Calculated properties

## monoclinic HfO<sub>2</sub> in P2<sub>1</sub>/c, Co interstitial (Co<sub>i</sub>), M<sub>tot</sub> = 1 μ_B at q = -2, M<sub>tot</sub> = 0 μ_B at q = -3
DD-r2SCAN results
remark: one charge is never the lowest (negative U); may be a broken-symmetry spin state
(2-/3-) thermodynamic transition level above the valence band edge: 5.99 eV
(2-/3-) thermodynamic transition level below the conduction band edge: 0.59 eV